Within HSE06 (partly with r2SCAN force constants) + T-matrix and Boltzmann transport, Mn on C's site in 4H-SiC (P63mc) (4H polytype, quasi-cubic (k) C site, charge +2, 3 unpaired electrons, Mn relaxed off the site, like an interstitial beside a vacancy, no free-carrier scattering, 1e20 defects/cm³, averaged over directions) (remark: the same calculation in r2SCAN missed its lab check on dopants that give free carriers; the defect's scattering is probably a little low; leaves out scattering by the defect's spin or reorientation; from a small supercell, whose images affect the defect strongly) is found to have a phonon thermal conductivity at 300 K with mean free paths limited to 20 nm by boundary scattering of 21.7 W/(m·K), a phonon thermal conductivity at 300 K with mean free paths limited to 100 nm by boundary scattering of 39.8 W/(m·K) and a phonon thermal conductivity at 300 K with mean free paths limited to 1000 nm by boundary scattering of 63.8 W/(m·K).